Calculated properties

r2SCAN+rVV10 gives tetrakis(dimethylamido)hafnium adsorbed on HfO2 (amorphous, bare surface) (slab cell with a surface area of 1.19 nm²) (remark: one patch of a glass that a learned potential made; the adsorbed molecule has a nearly broken bond) a shortest hafnium–oxygen distance, from the molecule to the surface of 1.99 Å, a shortest nitrogen–hafnium distance, from the molecule to the surface of 2.22 Å, a largest relative Hf–N bond length change (elongation) in the adsorbed molecule of 22 % and a net Bader charge of the adsorbed molecule of 0.11 e. r2SCAN+rVV10 gives tetrakis(dimethylamido)hafnium adsorbed on a full inhibitor layer of pyridine (bound by pyridine + H* → C5H6N*; 1.4 per nm²), less one molecule per cell, on amorphous TiO2 with 4.1 OH per nm² (1.46 nm² cell) (remark: one patch of a glass that a learned potential made) a shortest hafnium–oxygen distance, from the molecule to the surface of 2.26 Å, a shortest nitrogen–titanium distance, from the molecule to the surface of 2.05 Å, a height of the precursor's Hf relative to the undisturbed layer's topmost non-H atom of 1.1 Å and a net Bader charge of the adsorbed molecule of 0.26 e. r2SCAN+rVV10 gives HfCl4 adsorbed on amorphous SiO2 with 4.1 OH per nm² (1.45 nm² cell) (remark: one patch of a glass that a learned potential made; the slab has a lower form) a shortest hafnium–oxygen distance, from the molecule to the surface of 2.32 Å, a shortest chlorine–hydrogen distance, from the molecule to the surface of 2.36 Å, a largest relative Hf–Cl bond length change (elongation) in the adsorbed molecule of 6 % and a net Bader charge of the adsorbed molecule of -0.04 e.